Simulation summary

Pd2Ta (Immm, #71), Au atom occupying a Pd lattice site (Au_Pd), 1/18 substitution by r2SCAN -> a 2.871 Å, unit-cell edge length b 3.864 Å, lattice constant c 8.440 Å, mean distance between the dopant and its 12 nearest neighbours 2.824 Å, ΔV/V (per-atom volumes) 0.476 %
hcp Ru (P63/mmc), As substituting for Ru, 1 in 36 by r2SCAN -> a 2.705 Å, lattice constant c 4.270 Å, mean distance between the dopant and its 12 nearest neighbours 2.710 Å, ΔV/V (per-atom volumes) 0.316 %
Ti6CN2 (P42/mnm) by r2SCAN -> a 4.959 Å, lattice constant c 9.176 Å
BaMn2Al9 (P6/mmm), Sn substituting for Al (2-fold site), 3.7% Sn by PBEsol -> a 8.116 Å, lattice constant c 3.875 Å, mean distance between the dopant and its 2 nearest neighbours 2.416 Å, ΔV/V (per-atom volumes) 1.176 %